Calculated properties

In₂O₃ (amorphous), In atom (bonded to 5 O at 2.08 to 2.36 Å), quenched sample no. 7, free of defects
functional: r2SCAN with semicore states
remark: such values missed their lab check, which had only other elements; a learned potential made the glass
quadrupole coupling C_Q of ¹¹⁵In: 263 MHz

bare 4H-SiC(11-20), etch step CF3I(g) → CF2 (near the surface, with no covalent bond to it) + F (on 1 Si) + I (on 1 C and 1 Si) (CF3I breaking its C-I bond), 1.07 nm² cell
functional: ωB97M-V//r2SCAN+rVV10
remark: not checked against measurements
adsorption energy before reaction (negative if bound): -0.86 eV
reaction energy (from the separated reactants to the product): -1.73 eV

surface reaction Al(C₂H₅)₃(a) → Al(C₂H₅)₂(a) + C₂H₅(a) on Al-terminated Al₃Ti(110) with Cl preadsorbed at 10.0 atoms nm⁻², in-plane cell area 1.4 nm²
functional: r2SCAN+rVV10//rev-vdW-DF2
remark: the same calculation in rev-vdW-DF2 missed its lab check on clean surfaces' barriers; the layer has a lower arrangement that the search missed; the surface itself rearranges; may include a further rebuilding of the surface; no saddle was found on the path
energy of the proposed path's top relative to the gas-phase reactant: -0.41 eV

amorphous phase of GeSe, one Ar atom, at one cell's bottleneck, in a ring of 10 Ge and 6 Se atoms, centred 2.32 Å from the nearest atom of the undisturbed glass, closest contact Ar to Se 2.97 Å
functional: r2SCAN+rVV10
remark: not checked against measurements; a learned potential made the glass; the top is approximate, as no saddle converged
barrier to permeation (highest point of the easiest path through the glass, relative to the free gas): 1.01 eV
barrier to diffusion (highest point of the easiest path through the glass, relative to the lowest site): 1.26 eV
zero-point correction to the barrier to permeation: 0.02 eV

OH-covered monoclinic HfO₂(1̄11) (2.3 terminal OH nm⁻², 2.3 bridging OH nm⁻²), band of the O-H stretch of hydrogen-bonded OH bonded to two Hf (the 2nd highest in wavenumber of 3 such; one mode per cell) at the reacting site after the step O-H* + TiCl4 → O-TiCl3* + HCl, in-plane cell area of 1.3 nm²
functional: rev-vdW-DF2
remark: the product may have lower forms
mean length of the stretching bonds: 1.005 Å

Al(CH3)2Cl2 adsorbed on Al-terminated NiAl(100)
functional: RPBE//rev-vdW-DF2
remark: the same calculation in rev-vdW-DF2 missed its lab check; some starts fell apart, so it may be short-lived
formation energy (against Al(s), CH4(g), HCl(g) and H2(g)): -2.19 eV

bare Ta(110) surface, reaction OH* → O* + H* (ligand's decomposition on a metal; following H2O → OH* + H), A = 1.23 nm² per surface cell
functional: RPBE//r2SCAN+rVV10
remark: not checked against measurements
activation barrier: 0.66 eV
reverse barrier: 2.17 eV

(110) surface of rock salt (Fm-3m) GaN, Δμw = -1.5 eV relative to an isolated H2O molecule at 0 K, most stable of the terminations sampled
functional: r2SCAN+rVV10
remark: this method missed its lab check
surface energy: 0.030 J/m²